DFT results

cyclo[C(CH2)CHCHCHCHCH]* on Mo(110) by optB88-vdW//rev-vdW-DF2 (remark: the same calculation in rev-vdW-DF2 missed its lab check) → formation energy (against CH4(g) and H2(g)) 4.42 eV
clean Ru(0001) surface, tetrakis(dimethylamido)hafnium adsorbed on a full inhibitor layer of CF3COOH (bound by CF3COOH → C2O2F3* + ½ H2; 6.3 per nm²), less one molecule per cell,, simulation cell cross-section 1.57 nm² by transition-state theory on r²SCAN+rVV10 (remark: not checked against measurements; the adsorbed precursor is ionized, so this holds only at about one per cell; with estimated vibrations) → Arrhenius activation energy of molecular desorption (250 °C) 0.77 eV, log10 of the prefactor of molecular desorption in s⁻¹ (250 °C) 19.1, log10 of the rate constant of molecular desorption in s⁻¹ (150 °C) 9.9, log10 of the rate constant of molecular desorption in s⁻¹ (250 °C) 11.7, log10 of the rate constant of molecular desorption in s⁻¹ (350 °C) 12.9
beta-Si3N4, B at the Si position (B_Si), q = 0, point group Cs by PBEsol at r²SCAN's lattice → mean distance from B to 3 N neighbours (for the defect's B, 84-site cell, one k-point) 1.596 Å
amorphous oxide with a metal composition of In:Ga:Zn = 1:1:2, In atom (bonded to 6 O at 2.05 to 2.48 Å), quenched sample no. 5, free of defects by r²SCAN with semicore states (remark: such values missed their lab check, which had only other elements; a learned potential made the glass) → quadrupole coupling C_Q of ¹¹⁵In 81 MHz
dissociative ionization of gas-phase SiHFI2 by electron impact to give SiHFI⁺ + I + 2e⁻ by ωB97M-V//ωB97X-D3(BJ) (remark: not checked against measurements) → thermochemical threshold energy at 0 K 10.79 eV
transition state for gas-phase oxidative addition of HCl to Co(CO)3 to give CoHCl(CO)3, doublet PES by ωB97X-D3(BJ) → Cl-H distance (breaking bond) 1.30 Å, Cl-H Mayer bond order (breaking bond) 0.89, Co-Cl distance (forming bond) 2.46 Å, Co-Cl Mayer bond order (forming bond) 0.33, Co-H distance (forming bond) 2.20 Å, Co-H Mayer bond order (forming bond) 0.07
gaseous diisopropylzinc (Zn(iPr)2), C atom (bonded to 3 H and C; one of 4 alike), isolated gas-phase molecule by PBEsol ΔSCF on r²SCAN+rVV10 geometries (remark: its lab check passed, but lacked some of these elements) → core-level C 1s binding energy (from the vacuum level, calibrated to one measured line) 290.25 eV, core-level C 1s binding-energy shift (relative to C bonded to 4 H in gaseous CH4) -0.59 eV
amorphous SiO2 with one OH group per six Si atoms (Si36O75H6 model), reaction Si-O + H2 → Si-H + H-O of one molecule with one Si-O bond, for the bond with the lowest-energy transition state found by r²SCAN+rVV10 (remark: barely checked against measurements; the glass is a bond-switching model; probably about 0.2 eV too low, to judge by coupled cluster on molecules) → activation barrier (from the molecule's lowest state beside the bond) 2.16 eV
wurtzite GaN (space group P63mc), F on N's site, charge +1, spin 1/2, about Cs symmetry, nucleus: N with 4 Ga at 1.91 to 1.97 Å, 3.77 Å from the atom with the most spin, mean of 2 alike by r²SCAN on HSE06 geometries (remark: this charge is never the stable one; in a test radical the isotropic part was over 25% off the all-electron value) → isotropic ¹⁴N hyperfine coupling a 7.03 MHz, axial ¹⁴N hyperfine coupling b (A∥ = a + 2b) 0.76 MHz
α-quartz SiO2, Zr–As defect pair (Zr_Si–As_Si), charge +1, atom: Zr with 4 O at 1.92 to 2.02 Å, part of the defect by DFT-r2SCAN → Bader charge of Zr (ground state) 2.64 e
hydroxylated m-ZrO2(-111) with 4.5 bridging OH/nm², band of the skeletal bend at Zr bonded to Cl and six O (mixed with the Hf-O stretch of O bonded to Hf and two Zr; bend of OH bonded to Hf and Zr; one mode per cell) at the reacting site after the step O-H* + HfCl4 → O-HfCl3* + HCl, supercell cross-section 1.3 nm² by rev-vdW-DF2 (remark: such values missed their lab check in r2SCAN+rVV10; the product may have lower forms) → harmonic wavenumber 632 cm-1
otherwise bare Si(001)-(2×1), reaction SiHCl* → SiCl* + H* (decomposition of an adsorbed fragment; the group's H moves to a surface Si atom that is bonded to its site) bridging neighbouring atoms of two dimers in one row (Si and Si), periodic surface cell, 2.36 nm² by r²SCAN+rVV10 (remark: not checked against measurements; a state with two lone dangling bonds may have a lower, spin-polarized form; its electronic state is in doubt) → reaction energy -0.07 eV
isolated system of one neutral tin atom and one neutral thallium atom, lowest electronic state identified by scalar-relativistic r²SCAN → highest occupied orbital energy (2.6 Å apart) -4.66 eV
non-crystalline InGaZnO4 formed by cooling at 3 kelvin per picosecond, In atom (bonded to 6 O; 3.92 Å from the defect) (the lower in coupling of 2 such) at an O vacancy holding one H (charge +1; as H on metal; the missing O was bonded to 2 In and 1 Ga; nearest metals Ga at 1.8 Å, In at 2.0 Å, In at 2.4 Å, Zn at 3.2 Å and Zn at 3.3 Å) by HSE06 on r²SCAN geometries (remark: such values missed their lab check, which had only other elements; a learned potential made the glass) → quadrupole coupling C_Q of ¹¹⁵In -224 MHz
rutile GeO2, N at the O position (N_O), charge 0, spin 1/2, about C2v symmetry, nucleus: O with 3 Ge at 1.88 to 1.90 Å, 2.47 Å from the atom with the most spin by DFT-HSE06 → principal ¹⁷O hyperfine value (smallest in size) 3.00 MHz, principal ¹⁷O hyperfine value (middle in size) 6.09 MHz, principal ¹⁷O hyperfine value (largest in size) 7.29 MHz, core-polarization part of the isotropic ¹⁷O hyperfine coupling 0.29 MHz
a 6-atom W cluster on bare TiN(111), ending in Ti, unreacted with the surface by r²SCAN+rVV10 (remark: this method missed its lab check; a larger cell may hold a lower, longer shape; the slab's magnetism may be an artefact) → energy of the heaped or upright form less the flat-lying form 0.91 eV
scandium impurity at the CSL Σ5 (210)[001] symmetric tilt boundary in fcc copper, solute coverage of one atom per 0.86 nm² by DFT-r2SCAN (remark: not checked against measurements) → free-surface segregation energy from a substitutional site in bulk Cu (negative if bound) (solute left where the cleavage finds it) -0.59 eV
clean RuAl(110) slab, surface Ru atom (bonded to 6 Al and 4 Ru, and to N of the adsorbate; 0.3 Å above the adsorbate-free surface's top heavy atom; one of 2 alike) beside intact adsorbed Ti(NMe2)4, adsorbate coverage of 1.00 per nm² by r²SCAN ΔSCF on r²SCAN+rVV10 geometries (remark: its lab check passed, but had no case like this; its calibration, in a metal, may not carry over) → core-level Ru 3d5/2 binding energy (from the Fermi level, calibrated to one measured line) 279.00 eV
a-HfO2 with Ru(0001) top and bottom electrodes, O atom (bonded to 2 Hf at 1.99 to 2.12 Å and 1 Ru at 2.30 Å; 1.9 Å into the amorphous HfO2 from the electrode's outer plane) in a stack by r²SCAN ΔSCF (remark: atoms' shifts narrowly missed their lab check; one small model of the interface; the stack has a lower, rebuilt form; the shift's zero is unsure by a few tenths of an eV) → core-level O 1s binding-energy shift (relative to the mean line 3 to 5.5 Å from the metal in the amorphous HfO2) 0.06 eV
InGaZnO4 (R3m) doped with zirconium to 7.7×10²⁰ atoms/cm³ (6.25% of the indium sites), periodically doped crystal, Ga and Zn segregated by layer, neutral dopants, cell held at the pristine r2SCAN size and shape, no spin-orbit interaction by TASK on r²SCAN geometries (remark: the same calculation in HSE06 missed its lab check) → rise of the absorption edge (undoped host with as many electrons in rigid bands) 0.922 eV, optical effective mass (undoped host with as many electrons in rigid bands) 0.402 m_e, unscreened plasma energy (undoped host with as many electrons in rigid bands) 1.62 eV
an adlayer of atomic Mo on Si-terminated tetragonal MoSi2(112), 1.24 nm² cell by r²SCAN+rVV10//rev-vdW-DF2 (remark: not checked against measurements; the surface itself rearranges; at best metastable in rev-vdW-DF2; lies above a mixture of thinner and denser layers in rev-vdW-DF2) → mean formation energy per adsorbate (9.7 per nm², against Mo(s)) 0.64 eV
surface reaction SiClOC(CH3)(CHC(CH3)(O))(ads) → acac(ads) + SiCl(ads) on MnP-type RhSi(011) with Si termination (lattice parameters b < a < c), acac: acetylacetonate by harmonic transition-state theory on optB88-vdW//rev-vdW-DF2 (remark: the same calculation in rev-vdW-DF2 missed its lab check on barriers) → log10 of the forward rate constant in s⁻¹ (200 °C) 0.7, log10 of the forward rate constant in s⁻¹ (300 °C) 3.2, log10 of the forward rate constant in s⁻¹ (400 °C) 4.9, log10 of the backward rate constant in s⁻¹ (300 °C, per site at unit coverages) 11.9
perovskite SrHfO3:Ba (4 Ba_Sr per 8 f.u.), single SQS, fully relaxed, space group Pmm2, pseudocubic a ≤ b ≤ c by DFT (LDA) (remark: not checked against measurements) → lattice constant a 4.072 Å, lattice constant b 4.076 Å, lattice constant c 4.104 Å, volume per formula unit 68.11 Å³, mean bond angle at the anions that join octahedra 163.1 degrees
HNMe2 adsorbed on chlorinated monoclinic HfO2(-111), with 2.3 terminal Cl and 6.9 bridging Cl per nm², coverage 0.76 per nm², intact by HSE06-D3//r²SCAN+rVV10 (remark: not checked against measurements) → adsorption energy (negative if bound) -0.58 eV
hydrolytic Si–O scission aided by H3PO4(aq) in the Si(CH3)2(OH)-OSi(OH)3 cluster representing a low-k SiCOH dielectric, 3 additional explicit water molecules, 1 M etchant, associative mechanism by ωB97M-V/C-PCM//B3LYP-D4 (remark: this method missed its lab check; in ωB97M-V/SMD it lies below a neighboring minimum, so is no barrier from that side) → Gibbs energy of the first transition state relative to the separated reactants (Si-O forms and H transfer, 25 °C) 97.1 kJ/mol, Gibbs energy of the second transition state relative to the separated reactants (Si-O breaks and H transfer, 25 °C) 103.1 kJ/mol
SiFI3 adsorbed on Si-terminated NiSi2(111) by detailed balance with unit sticking on rev-vdW-DF2 (remark: this method missed its lab check on binding energies) → log10 of the desorption rate constant in s⁻¹ (200 °C) 10.9, log10 of the desorption rate constant in s⁻¹ (300 °C) 11.9, log10 of the desorption rate constant in s⁻¹ (400 °C) 12.6
gaseous VBr2⁻, quintet, anion of: vanadium dibromide by B2GP-PLYP-D3(BJ)//ωB97X-D3(BJ) → electronic energy of the triplet relative to the quintet 0.64 eV
2×1-reconstructed Si(001) with unrebonded SB steps, otherwise H-terminated, reaction Cl* + H* → HCl(g) (recombinative desorption) at two neighbouring atoms of a step's edge (Ge-Cl and Ge-H), periodic surface cell, 4.73 nm² by r²SCAN+rVV10 (remark: this method missed its lab check on barriers; a spin crossing wasn't calculated; a state with two lone dangling bonds may have a lower, spin-polarized form; the saddle may be that of another motion) → activation barrier 2.25 eV, reverse barrier (from the adsorbed products) 0.09 eV
Ge dangling bond (backed by three Ge) with added F near the interface of nitrided GeO2 on Ge(001), in the germanium, 0.9 Å away from interface 1 by DFT-HSE06 (remark: one site in one model) → net spin moment (charge state 0) 0.00 μB, length of the F atom's shortest bond, to Ge (charge state 0) 1.754 Å, intrinsic atomic orbital (IAO) charge of the F atom (charge state 0) -0.52 e
Pt (space group Fm-3m, #225), free-standing [111] NW (diameter 0.58 nm), periodic cell containing 12 atoms by r²SCAN on rescaled PBEsol geometries (remark: not checked against measurements) → excess energy over the bulk crystal (0 K) 1.496 eV/atom, excess energy per nominal surface area (0 K) 2.29 J/m²
the gas-phase reaction SiMe2Cl2 + NH3 → SiMeCl2(NH2) + CH4 by CCSD(T)//PBE0-D3(BJ) (remark: not checked against measurements; the barrier from the reactants' complex may be much higher) → activation enthalpy at 298 K (one step, from separated reactants) 207.3 kJ/mol
4H-SiC (space group P63mc), Al on Si's site next to interstitial H, 4H polytype, charge -1, spin 1/2, on the quasi-cubic site of Si, about Cs symmetry, nucleus: Si with 4 C at 1.89 to 1.91 Å and 1 H at 2.02 Å, 2.02 Å from the atom with the most spin by DD-PBE0 on HSE06 geometries (remark: this charge is never the stable one; the isotropic part lacks core polarization) → isotropic ²⁹Si hyperfine coupling a -31.1 MHz, axial ²⁹Si hyperfine coupling b (A∥ = a + 2b) 0.34 MHz